amorphous phase of SiO2, one triplet O2 molecule, in the ring of 9 Si and 9 O atoms forming one cell's bottleneck, centred 2.66 Å from the nearest atom of the undisturbed network, closest approach 2.73 Å (O to O) | r2SCAN+rVV10 (remark: not checked against measurements; a learned potential made the glass; the search can miss sites where the gas takes an electron or reacts) | energy barrier for permeation from the gas phase to the highest saddle point on the most favourable path through the glass: -0.10 eV | activation energy for diffusion, from the most stable site to the top of the easiest path through the glass: 0.17 eV | ZPVE contribution to the permeation energy barrier: 0.03 eV